Calculated properties

CCSD(T)//ωB97X-D3(BJ) predicts that the gas-phase ion-pair formation e⁻ + TiCl3(OEt) → TiCl3⁻ + OEt⁺ (rearranged) + e⁻ (remark: not checked against measurements; some of this molecule's thresholds have a large triples correction) has a 0 K thermochemical limit for the reaction of 8.72 eV.
r2SCAN-D4//ωB97X-D3(BJ) gives the gas-phase dissociative electron attachment e⁻ + Hf(OMe)4(py) → Hf(OMe)3(py) + OCH3⁻ (py: pyridine) (remark: not checked against measurements) a 0 K thermochemical limit for the reaction of 2.64 eV.